When the reaction Ir(acac)3* → Ir(CH3C(O)CC(CH3)O)(acac)2* + H* on Ir(111) precovered with 3.7 NH per nm² (1.61 nm² cell, acac: acetylacetonate) is calculated with harmonic transition-state theory on rev-vdW-DF2 (remark: this method missed its lab check on clean surfaces' barriers; the layer rearranges into a higher form than its reference, and a lower one may exist; the search may have missed a lower arrangement of the layer; may be too fast, as any rise to the separated fragments isn't counted), the log10 of the forward rate coefficient in s⁻¹ at 200 °C is 5.6, the log10 of the forward rate coefficient in s⁻¹ at 300 °C is 6.3 and the log10 of the forward rate coefficient in s⁻¹ at 400 °C is 6.8.

When the reaction Ti(N(CH3)2)(Cp)* → Ti(Cp)* + N(CH3)2* on Si-terminated C49-TiSi2(021) (axes a < c < b) is calculated with harmonic transition-state theory on optB88-vdW//rev-vdW-DF2 (remark: the same calculation in rev-vdW-DF2 missed its lab check on barriers; no saddle was found on the path), the log10 of the forward rate coefficient in s⁻¹ at 200 °C is 12.2, the log10 of the forward rate coefficient in s⁻¹ at 300 °C is 12.5, the log10 of the forward rate coefficient in s⁻¹ at 400 °C is 12.8 and the log10 of the reverse reaction rate per site in s⁻¹ at unit coverages and 300 °C is 5.2.

When the bond-breaking step that turns adsorbed CH₂CCHCCH into adsorbed CH₂CCHCC plus hydrogen adatom on Al/Ni-terminated NiAl(110) is calculated with harmonic transition-state theory on r2SCAN+rVV10//rev-vdW-DF2 (remark: the same calculation in rev-vdW-DF2 missed its lab check on barriers), the log10 of the forward rate coefficient in s⁻¹ at 200 °C is 4.1, the log10 of the forward rate coefficient in s⁻¹ at 300 °C is 5.7, the log10 of the forward rate coefficient in s⁻¹ at 400 °C is 6.9, the log10 of the reverse reaction rate per site in s⁻¹ at unit coverages and 300 °C is 5.8 and the log₁₀ of the surface reaction probability per collision from the gas phase at 300 °C is 0.0.

When the surface reaction AlH₃Br* + TiBr₃* → TiHBr₃* + AlH₂Br* on the Al-terminated γ-TiAl(110) surface is calculated with harmonic transition-state theory on rev-vdW-DF2 (remark: this method missed its lab check on barriers; a bond is so stretched that an adsorbate may be little more than its pieces; further bonds break past the saddle), the log10 of the forward rate constant in site⁻¹ s⁻¹ at 200 °C and unit coverages is 11.7, the log10 of the forward rate constant in site⁻¹ s⁻¹ at 300 °C and unit coverages is 11.9, the log10 of the forward rate constant in site⁻¹ s⁻¹ at 400 °C and unit coverages is 12.1 and the log10 of the reverse reaction rate per site in s⁻¹ at unit coverages and 300 °C is 10.4.